PBE predicts that a (110)-oriented surface of AlInAsSb (space group P2221) (slab thickness = 4.4 Å) has a ⟨d_NN⟩ of 2.552 Å, an extent of the slab's atomic coordinates along the surface normal of 3.083 Å and a smallest interatomic separation of 2.425 Å.
PBE+D3(BJ) gives a 2D form of SnCdS3 (space group R3m) (3 monolayers) a ⟨d_NN⟩ of 2.561 Å, a vertical height h between the lowest and highest atoms of 23.18 Å and an average interlayer spacing of 8.515 Å.